Computed values

Task: estimate the r²SCAN+rVV10 result for epsilon-iron oxyhydroxide.
Answer: E_form -1.5 eV atom⁻¹
As measured, Fe2O3(H2O) (phase not stated) has a formation enthalpy of -267.2 kcal/mol (298 K).

Q: What does r2SCAN meta-GGA give for RhGdH3 (Pm-3m, cubic)?
A: The E_form is -0.6 eV atom⁻¹.

Q: What does r2SCAN meta-GGA give for ScMnBi2 (Pmma)?
A: The E_form is -0.4 eV atom⁻¹.

Q: What does r2SCAN meta-GGA give for Mg3B2N4 (Ibam, orthorhombic)?
A: The E_form is -1.1 eV atom⁻¹.